{"compound": "tetragonal Ba3In2O6(001) deposited on SiC(110) [F-43m]", "method": "r2SCAN+rVV10", "work of separation per unit area [J m⁻²]": 1.38, "shortest distance across the interface [Å]": 1.71, "interface dipole potential [eV]": -2.76}
{"compound": "cubic GaN(110) deposited on orthorhombic GeSe(100)", "method": "r2SCAN+rVV10", "work of separation per unit area [J m⁻²]": 1.01, "shortest distance across the interface [Å]": 2.07, "interface dipole potential [eV]": 0.12}
{"compound": "wurtzite-derived Mg2PN3(100) deposited on cubic GaSb(110)", "method": "r2SCAN+rVV10", "work of separation per unit area [J m⁻²]": 0.37, "shortest distance across the interface [Å]": 2.95, "interface dipole potential [eV]": -0.43}
{"compound": "Ta(110) on HfO2(−111) (baddeleyite structure)", "method": "r2SCAN+rVV10", "remark": "this method failed a lab check: a work of adhesion's change between two substrates", "interface separation energy [J m⁻²]": 2.06, "work of adhesion (capped at twice the metal surface energy) [J m⁻²]": 2.06, "Young–Dupré contact angle [°]": 106}